Relaxed structures from a DFT study of interstitial H in amorphous Ga-Sn-Zn oxide (Ga:Sn:Zn = 1:2:4)

They can include metastable forms and reference structures, such as a clean host or a free molecule. Learned potentials proposed many of the starting structures, and made any amorphous part.

A periodic cell (Ga10HO95Sn20Zn40, charge -1), relaxed in HSE06:
166
Lattice="12.7507 0 0 0 12.7507 0 0 0 12.7507" pbc="T T T"
O 7.319 6.575 0.123
O 4.306 11.968 0.109
Sn 9.242 6.694 0.178
Zn 0.921 8.644 0.217
O 3.378 7.024 0.326
O 0.173 2.005 0.593
Ga 3.756 0.848 0.713
Ga 5.683 10.886 0.799
Zn 10.991 10.947 0.822
Zn 8.601 0.681 0.863
O 10.088 2.022 0.927
O 2.631 4.09 0.918
O 10.933 7.516 0.886
O 2.263 9.894 0.864
Zn 0.768 0.18 1.027
O 10.029 4.964 1.037
Sn 4.185 5.408 1.124
Zn 6.551 3.145 1.254
Sn 12.014 5.775 1.338
O 7.272 9.488 1.306
O 5.108 1.767 1.452
Zn 3.597 8.536 1.463
O 0.754 7.096 1.608
H 5.227 7.191 1.593
O 6.788 12.09 1.696
O 2.435 0.398 1.928
O 12.379 11.691 1.903
Zn 6.791 7.533 1.982
Zn 11.688 2.457 2.082
O 5.723 4.585 2.099
O 4.707 10.036 2.1
O 7.609 1.795 2.245
O 9.985 9.893 2.283
O 8.73 7.045 2.355
Sn 8.247 10.841 2.491
Zn 3.116 11.218 2.492
O 12.569 4.217 2.564
O 9.29 12.548 2.604
Zn 1.895 4.315 2.853
Zn 9.145 5.162 2.862
Sn 5.966 0.797 3.036
O 3.454 5.507 2.99
Sn 10.379 8.111 3.032
O 11.045 6.17 3.325
O 3.04 8.226 3.333
O 12.317 8.87 3.299
Ga 12.685 10.748 3.427
Sn 1.198 7.667 3.519
O 4.387 12.521 3.572
O 11.041 1.835 3.746
Zn 2.935 1.065 3.798
Sn 9.017 1.539 3.757
O 8.712 3.613 3.783
Zn 4.72 4.049 3.818
Zn 5.614 9.595 3.78
O 6.055 7.678 3.913
O 1.764 10.809 3.891
Zn 4.289 6.879 4.026
O 2.8 3.104 4.138
O 7.335 10.444 4.151
O 5.518 2.352 4.295
O 1.052 5.857 4.281
O 7.285 0.563 4.709
Sn 12.081 4.985 4.658
O 9.862 8.533 4.926
O 11.846 11.319 4.926
O 4.408 9.919 5.259
O 1.844 0.951 5.392
O 0.168 3.31 5.447
O 4.948 5.404 5.361
O 1.415 8.383 5.44
Zn 6.613 6.731 5.49
Ga 11.228 2.228 5.57
Zn 8.62 4.237 5.615
Sn 2.48 10.029 5.648
Zn 7.488 11.557 5.73
O 9.47 1.491 5.775
O 10.599 4.041 5.752
O 8.425 6.212 5.796
Zn 10.597 10.207 5.84
Zn 0.43 12.45 5.811
Ga 6.338 1.936 5.881
Sn 2.063 2.819 6.009
O 11.727 6.278 6.235
O 7.149 3.45 6.554
Sn 9.89 7.356 6.601
O 11.821 0.815 6.746
Zn 0.283 7.636 6.742
O 4.079 2.745 6.838
O 9.136 11.119 6.848
O 1.535 11.255 6.82
Ga 4.304 4.657 6.895
Ga 5.12 9.473 6.912
O 5.68 7.699 6.972
O 11.361 8.793 7.065
O 6.559 10.546 7.118
Zn 9.817 0.14 7.167
O 2.419 4.678 7.163
O 5.902 0.817 7.258
Zn 11.272 4.742 7.629
O 3.418 9.611 7.628
O 1.227 2.457 7.91
O 9.843 5.953 8.149
O 8.873 8.376 8.188
Ga 12.396 1.569 8.31
O 11.11 2.903 8.334
Zn 7.124 4.239 8.307
O 5.384 5.17 8.302
Ga 7.874 10.009 8.306
Sn 4.597 1.532 8.513
O 1.071 7.74 8.475
Zn 2.449 11.249 8.546
Zn 12.019 9.364 8.742
Sn 5.836 7.096 8.853
Sn 1.801 4.027 9.04
O 3.096 0.309 9.064
O 9.869 0.587 9.13
O 12.551 5.017 9.223
O 6.542 8.932 9.314
Ga 9.728 2.4 9.423
O 8.066 3.075 9.437
Zn 2.492 8.802 9.379
O 0.807 10.364 9.432
O 3.577 2.997 9.534
O 0.253 0.431 9.603
Sn 9.279 7.013 9.728
O 7.973 11.227 9.708
O 7.363 6.127 9.767
O 4.283 7.668 9.933
O 10.889 10.638 9.924
O 11.367 7.721 10.011
Sn 0.445 6.752 10.063
O 5.703 1.123 10.179
O 2.148 5.546 10.211
O 3.384 10.357 10.307
Zn 5.1 9.581 10.39
Sn 1.969 1.109 10.521
O 1.089 2.902 10.648
Sn 9.526 12.022 10.684
Zn 6.52 12.189 10.734
Sn 12.618 11.43 10.795
Zn 7.201 2.129 10.9
Zn 11.401 4.564 10.853
O 10.457 2.907 11.062
O 9.775 5.695 11.189
O 1.471 7.937 11.222
Zn 3.293 6.689 11.257
Zn 4.027 3.363 11.405
O 9.057 8.225 11.415
Zn 10.802 9.125 11.385
Zn 6.75 5.277 11.596
O 8.149 0.512 11.66
O 11.233 12.594 11.712
O 6.196 10.51 11.769
O 1.423 12.337 11.799
O 4.836 4.949 11.908
O 3.201 1.746 11.964
Zn 2.873 10.866 12.076
Zn 11.397 1.653 12.216
Zn 7.885 9.607 12.161
O 7.41 3.498 12.275
O 12.606 5.114 12.291
O 12.279 9.977 12.264
O 9.387 10.852 12.384
Zn 1.176 3.571 12.567
Zn 9.314 3.479 12.662

A periodic cell (Ga10HO95Sn20Zn40, charge -1), relaxed in r2SCAN:
166
Lattice="12.7507 0 0 0 12.7507 0 0 0 12.7507" pbc="T T T"
Zn 0.831 8.722 0.223
O 4.298 12.058 0.162
O 3.814 7.027 0.397
O 0.155 2.041 0.571
Ga 3.731 0.948 0.755
O 10.829 7.461 0.793
Ga 5.675 10.917 0.805
Zn 10.933 11.013 0.768
Zn 8.55 0.683 0.855
O 2.212 9.959 0.856
Zn 0.749 0.212 0.981
O 10.082 1.946 0.959
O 2.433 4.131 0.976
O 10.181 4.842 1.022
Sn 4.136 5.156 1.031
Sn 12.03 5.792 1.248
O 7.244 9.576 1.345
Zn 6.613 3.222 1.422
Zn 3.448 8.574 1.444
O 0.781 7.126 1.547
O 5.007 1.965 1.577
O 6.085 5.042 1.567
O 6.74 12.147 1.731
O 2.394 0.433 1.942
O 12.355 11.729 1.852
Zn 6.873 7.612 1.962
Zn 11.68 2.481 2.074
O 4.652 10.02 2.063
O 9.974 9.941 2.234
O 7.581 1.805 2.257
O 8.671 7.012 2.454
Sn 8.233 10.879 2.532
Zn 3.093 11.253 2.467
O 12.572 4.219 2.55
O 9.285 12.574 2.614
Zn 9.189 5.168 2.804
Zn 1.871 4.316 2.898
Sn 10.339 8.118 2.921
O 3.713 5.252 2.967
Sn 5.931 0.83 3.079
O 12.297 8.914 3.211
O 11.108 6.224 3.267
O 3.017 8.084 3.271
Ga 12.664 10.785 3.376
Sn 1.125 7.684 3.513
O 4.346 12.548 3.601
Sn 9.033 1.571 3.749
O 5.951 7.625 3.704
Zn 5.564 9.588 3.737
Zn 2.832 1.025 3.816
O 11.058 1.857 3.761
O 8.697 3.644 3.753
O 1.756 10.779 3.857
Zn 4.202 6.791 4.041
Zn 4.57 3.937 4.111
O 2.742 3.06 4.181
O 1.151 5.816 4.195
O 7.273 10.425 4.167
O 5.646 2.438 4.34
Sn 12.112 4.996 4.595
O 7.289 0.569 4.721
O 9.891 8.618 4.846
O 11.828 11.371 4.875
O 4.374 9.862 5.221
O 1.831 0.907 5.448
O 4.866 5.45 5.413
Zn 6.608 6.815 5.383
O 1.407 8.353 5.438
O 0.155 3.321 5.467
Ga 11.208 2.272 5.591
Zn 8.623 4.341 5.581
O 10.592 4.097 5.715
O 8.414 6.303 5.689
Sn 2.444 10.03 5.66
Zn 7.473 11.575 5.722
O 9.431 1.55 5.795
Zn 10.618 10.248 5.82
Zn 0.378 12.448 5.833
Ga 6.503 1.996 5.93
Sn 2.021 2.789 6.073
O 11.819 6.325 6.135
Sn 9.933 7.423 6.491
O 7.181 3.577 6.589
O 11.784 0.832 6.748
O 4.069 2.763 6.821
Zn 0.35 7.617 6.84
O 9.129 11.148 6.805
O 1.452 11.221 6.844
O 5.682 7.705 6.913
Ga 5.107 9.478 6.894
Ga 4.258 4.695 6.975
O 11.435 8.832 7.017
O 6.527 10.581 7.088
Zn 9.799 0.157 7.159
O 2.374 4.687 7.181
O 6.003 0.865 7.285
Zn 11.341 4.776 7.563
O 3.405 9.623 7.623
O 1.199 2.434 7.945
O 9.953 6.028 8
O 8.92 8.464 8.088
Ga 12.345 1.56 8.339
O 11.102 2.946 8.332
Ga 7.86 10.042 8.273
Zn 7.205 4.403 8.363
O 5.296 5.163 8.393
Sn 4.601 1.535 8.463
O 1.142 7.657 8.567
Zn 2.423 11.223 8.556
Zn 12.001 9.353 8.748
Sn 5.846 7.105 8.831
O 3.14 0.255 9.045
O 9.928 0.591 9.118
Sn 1.752 4.059 9.065
O 12.601 5.039 9.158
O 6.536 8.966 9.271
Ga 9.709 2.405 9.403
O 8.033 3.021 9.382
O 7.493 6.135 9.421
Zn 2.498 8.787 9.438
O 3.466 2.896 9.517
O 0.823 10.31 9.46
O 0.266 0.394 9.579
Sn 9.341 7.048 9.592
O 7.895 11.334 9.627
O 10.876 10.652 9.884
O 4.308 7.682 9.974
O 11.426 7.798 10.012
Sn 0.446 6.73 10.217
O 5.617 1.296 10.274
O 2.165 5.503 10.333
O 3.396 10.362 10.33
Zn 5.124 9.603 10.388
Sn 1.994 1.137 10.479
O 0.972 2.877 10.62
Zn 11.451 4.46 10.737
Sn 9.487 11.998 10.655
Sn 12.606 11.424 10.781
Zn 6.493 12.275 10.768
Zn 7.237 2.221 10.934
O 9.944 5.674 10.958
O 10.446 2.857 11.068
Zn 4.387 3.112 11.211
Zn 3.321 6.691 11.309
O 1.58 7.911 11.341
O 8.98 8.195 11.275
Zn 10.699 9.124 11.428
O 8.117 0.524 11.658
O 11.197 12.55 11.749
O 6.183 10.577 11.769
O 1.424 12.361 11.79
O 4.833 4.801 11.861
O 3.16 1.824 11.995
O 12.657 5.238 12.129
Zn 2.889 10.929 12.076
Zn 11.387 1.614 12.219
Zn 7.776 9.461 12.16
O 12.229 9.972 12.256
O 9.33 10.761 12.31
O 7.443 3.486 12.371
Zn 6.722 5.426 12.37
Zn 1.167 3.561 12.46
Zn 9.343 3.42 12.691
Sn 9.156 6.481 12.725
O 6.386 7.442 12.735
H 5.405 7.507 12.743

A periodic cell (Ga10HO95Sn20Zn40, charge -1), relaxed in HSE06:
166
Lattice="12.7507 0 0 0 12.7507 0 0 0 12.7507" pbc="T T T"
O 6.356 7.42 0.036
H 5.379 7.475 0.046
Zn 0.83 8.706 0.196
O 4.284 12.027 0.187
O 3.789 7.015 0.402
O 0.14 2.016 0.582
Ga 3.731 0.925 0.754
O 10.814 7.449 0.819
O 2.211 9.935 0.834
Ga 5.685 10.914 0.81
Zn 10.949 10.97 0.773
Zn 8.549 0.687 0.863
O 10.07 1.954 0.947
Zn 0.747 0.197 0.995
O 2.457 4.093 0.991
O 10.164 4.849 1.03
Sn 4.12 5.16 1.043
Sn 12.009 5.787 1.273
O 7.261 9.594 1.338
Zn 6.585 3.177 1.386
Zn 3.442 8.571 1.453
O 5.014 1.921 1.574
O 6.048 4.989 1.578
O 0.755 7.121 1.554
O 6.741 12.142 1.743
O 2.396 0.429 1.945
O 12.361 11.699 1.857
Zn 6.894 7.634 1.976
Zn 11.659 2.488 2.073
O 4.663 10.008 2.058
O 9.962 9.926 2.247
O 7.578 1.797 2.274
O 8.67 7.02 2.5
Sn 8.237 10.883 2.534
Zn 3.108 11.253 2.46
O 12.557 4.223 2.567
O 9.272 12.575 2.629
Zn 9.179 5.164 2.797
Zn 1.867 4.317 2.906
Sn 10.335 8.109 2.935
O 3.701 5.26 2.97
Sn 5.936 0.824 3.087
O 12.293 8.901 3.222
O 11.107 6.222 3.276
O 3.002 8.075 3.271
Ga 12.676 10.769 3.383
Sn 1.119 7.681 3.502
O 4.354 12.552 3.599
O 5.95 7.629 3.714
Zn 5.566 9.592 3.741
Zn 2.842 1.03 3.824
Sn 9.023 1.572 3.759
O 11.04 1.854 3.757
O 8.7 3.635 3.756
O 1.768 10.769 3.852
Zn 4.203 6.791 4.043
Zn 4.562 3.942 4.121
O 2.736 3.07 4.196
O 1.127 5.829 4.194
O 7.281 10.428 4.158
O 5.626 2.425 4.338
Sn 12.106 4.997 4.598
O 7.284 0.577 4.725
O 9.896 8.599 4.855
O 11.85 11.354 4.881
O 4.374 9.866 5.227
O 1.821 0.931 5.445
O 4.857 5.448 5.424
Zn 6.616 6.824 5.388
O 1.412 8.367 5.417
O 0.155 3.334 5.47
Ga 11.207 2.271 5.579
Zn 8.622 4.335 5.579
Sn 2.453 10.027 5.646
O 10.599 4.093 5.709
O 8.416 6.301 5.724
Zn 7.482 11.57 5.718
O 9.438 1.544 5.785
Zn 10.615 10.242 5.813
Zn 0.387 12.45 5.835
Ga 6.479 1.995 5.928
Sn 2.016 2.801 6.075
O 11.806 6.32 6.131
Sn 9.936 7.419 6.499
O 7.185 3.557 6.588
O 11.791 0.843 6.746
O 4.047 2.77 6.83
Zn 0.339 7.63 6.799
O 1.496 11.234 6.82
O 9.138 11.158 6.797
O 5.685 7.715 6.916
Ga 5.113 9.484 6.896
Ga 4.248 4.696 6.983
O 11.43 8.827 7.013
O 6.535 10.578 7.089
Zn 9.803 0.166 7.164
O 2.369 4.686 7.194
O 5.959 0.876 7.279
Zn 11.339 4.774 7.565
O 3.415 9.626 7.614
O 1.201 2.449 7.945
O 9.973 6.048 8.012
O 8.929 8.466 8.091
Ga 12.356 1.572 8.331
O 11.111 2.947 8.337
Ga 7.863 10.036 8.273
Zn 7.203 4.4 8.358
O 5.307 5.181 8.377
Sn 4.585 1.543 8.471
O 1.157 7.69 8.518
Zn 2.43 11.233 8.55
Zn 12.008 9.374 8.733
Sn 5.854 7.109 8.82
O 3.122 0.283 9.056
O 9.912 0.604 9.125
Sn 1.76 4.053 9.07
O 12.608 5.045 9.171
O 6.53 8.966 9.257
Ga 9.724 2.417 9.413
O 8.054 3.038 9.386
O 7.501 6.155 9.397
Zn 2.549 8.781 9.392
O 0.82 10.342 9.448
O 3.493 2.93 9.501
O 0.258 0.416 9.588
Sn 9.338 7.055 9.59
O 7.922 11.317 9.633
O 10.881 10.67 9.873
O 4.323 7.67 9.966
O 11.443 7.8 9.987
Sn 0.467 6.762 10.135
O 5.632 1.277 10.241
O 2.157 5.524 10.293
O 3.406 10.355 10.318
Zn 5.134 9.588 10.405
Sn 1.981 1.127 10.494
O 1.019 2.881 10.631
Sn 9.499 12.009 10.652
Zn 6.514 12.272 10.745
Zn 11.462 4.5 10.772
Sn 12.602 11.433 10.772
Zn 7.239 2.213 10.912
O 9.95 5.708 10.966
O 10.459 2.881 11.067
Zn 4.333 3.142 11.223
Zn 3.323 6.682 11.303
O 1.566 7.894 11.313
O 8.987 8.206 11.259
Zn 10.704 9.142 11.377
O 8.129 0.519 11.65
O 11.203 12.558 11.724
O 6.187 10.584 11.77
O 1.416 12.353 11.78
O 4.805 4.814 11.878
O 3.182 1.784 11.979
Zn 2.885 10.92 12.063
Zn 11.372 1.616 12.219
O 12.649 5.177 12.205
Zn 7.805 9.498 12.156
O 12.231 9.973 12.23
O 9.354 10.773 12.297
O 7.434 3.474 12.361
Zn 6.708 5.42 12.414
Zn 1.138 3.554 12.502
Zn 9.336 3.433 12.681
Sn 9.159 6.495 12.724

A periodic cell (Ga10O95Sn20Zn40), relaxed in r2SCAN:
165
Lattice="12.7507 0 0 0 12.7507 0 0 0 12.7507" pbc="T T T"
O 7.288 6.893 0.029
Sn 9.262 6.759 0.094
O 4.293 12.037 0.117
Zn 0.838 8.725 0.237
O 4.007 7.016 0.371
O 0.157 2.025 0.57
Ga 3.721 0.91 0.749
Zn 8.601 0.671 0.817
O 10.983 7.56 0.808
Ga 5.648 10.891 0.77
Zn 10.948 11.037 0.79
O 10.084 2.01 0.927
O 2.243 9.927 0.856
Zn 0.761 0.197 0.963
O 2.363 4.178 0.981
O 10.042 5.008 0.963
Sn 4.101 5.139 1.032
Sn 12.052 5.796 1.262
O 7.22 9.484 1.265
Zn 6.612 3.18 1.44
Zn 3.507 8.53 1.389
O 5.012 1.913 1.561
O 6.03 4.964 1.569
O 0.821 7.107 1.559
O 6.731 12.097 1.698
O 2.397 0.392 1.946
Zn 6.867 7.506 1.916
O 12.373 11.728 1.87
O 4.665 9.998 2.05
Zn 11.694 2.427 2.074
O 7.588 1.759 2.236
O 9.973 9.91 2.209
O 8.779 7.044 2.285
Sn 8.22 10.836 2.448
O 12.507 4.212 2.531
Zn 3.102 11.211 2.465
O 9.286 12.541 2.563
Zn 9.205 5.175 2.815
Zn 1.85 4.298 2.909
O 3.686 5.231 2.973
Sn 10.405 8.148 2.983
Sn 5.932 0.784 3.062
O 3.061 8.066 3.238
O 12.338 8.908 3.243
O 11.095 6.224 3.274
Ga 12.694 10.79 3.393
Sn 1.177 7.672 3.511
O 4.349 12.512 3.602
Sn 9.029 1.536 3.723
O 11.049 1.821 3.748
O 8.698 3.637 3.717
O 5.999 7.567 3.656
Zn 5.587 9.539 3.706
Zn 2.836 0.988 3.822
O 1.777 10.753 3.867
Zn 4.229 6.766 4.016
Zn 4.57 3.907 4.09
O 7.302 10.379 4.111
O 2.733 3.034 4.168
O 1.128 5.796 4.186
O 5.65 2.406 4.318
Sn 12.095 4.987 4.605
O 7.295 0.532 4.699
O 9.89 8.604 4.878
O 11.837 11.355 4.886
O 4.399 9.826 5.194
O 0.148 3.298 5.428
O 4.878 5.434 5.398
Zn 6.611 6.763 5.378
O 1.456 8.314 5.441
O 1.841 0.887 5.464
Ga 11.201 2.256 5.575
Zn 8.623 4.307 5.559
O 10.584 4.084 5.704
O 8.438 6.285 5.675
Sn 2.474 10.008 5.664
Zn 7.505 11.525 5.669
O 9.418 1.545 5.773
Zn 10.636 10.239 5.845
Ga 6.509 1.974 5.909
Zn 0.39 12.429 5.853
Sn 2.011 2.781 6.061
O 11.807 6.301 6.167
Sn 9.93 7.404 6.532
O 7.174 3.567 6.56
O 11.776 0.818 6.733
O 4.055 2.765 6.803
Zn 0.361 7.602 6.823
O 9.138 11.135 6.814
O 1.452 11.178 6.846
O 5.714 7.702 6.887
Ga 5.138 9.475 6.867
Ga 4.239 4.695 6.959
O 11.438 8.81 7.031
Zn 9.791 0.158 7.14
O 6.55 10.582 7.068
O 2.358 4.688 7.183
O 6.009 0.868 7.284
Zn 11.329 4.78 7.578
O 3.44 9.614 7.608
O 1.179 2.446 7.928
O 9.933 6.02 8.066
O 8.929 8.469 8.123
Ga 12.339 1.556 8.32
O 11.102 2.946 8.287
Zn 7.185 4.41 8.325
Ga 7.875 10.064 8.27
Sn 4.582 1.531 8.429
O 5.292 5.165 8.367
O 1.126 7.683 8.568
Zn 2.425 11.207 8.553
Zn 12.042 9.335 8.744
Sn 5.831 7.111 8.805
O 3.154 0.232 9.035
O 9.928 0.613 9.1
Sn 1.731 4.053 9.072
O 12.56 5.049 9.208
O 6.546 8.967 9.262
Ga 9.715 2.432 9.369
O 8.044 3.061 9.354
O 7.461 6.146 9.438
Zn 2.534 8.767 9.411
O 0.289 0.387 9.539
O 3.426 2.856 9.509
O 0.819 10.305 9.472
Sn 9.286 7.071 9.636
O 7.915 11.326 9.657
O 4.3 7.679 9.95
O 10.87 10.649 9.911
O 11.421 7.741 10.029
Sn 0.481 6.73 10.22
O 5.601 1.342 10.27
O 2.176 5.51 10.318
O 3.39 10.349 10.312
Zn 5.125 9.62 10.351
Sn 2.007 1.139 10.458
O 0.956 2.862 10.615
Sn 9.504 12.048 10.655
Zn 11.34 4.589 10.775
Sn 12.615 11.458 10.766
Zn 6.494 12.304 10.772
Zn 7.263 2.238 10.889
O 10.428 2.926 11.036
O 9.731 5.735 11.118
Zn 4.43 2.989 11.186
Zn 3.368 6.68 11.326
O 9.075 8.304 11.342
O 1.597 7.892 11.371
Zn 10.834 9.132 11.368
O 8.111 0.573 11.622
O 6.188 10.581 11.737
O 11.22 12.618 11.701
O 4.735 4.718 11.833
O 1.433 12.361 11.775
O 3.128 1.812 12.013
O 12.607 5.237 12.142
Zn 7.859 9.623 12.119
Zn 2.872 10.905 12.06
Zn 11.398 1.685 12.176
Zn 6.572 5.234 12.252
O 12.257 10.022 12.27
Zn 1.168 3.533 12.443
O 7.441 3.482 12.357
O 9.3 10.952 12.412
Zn 9.338 3.483 12.67
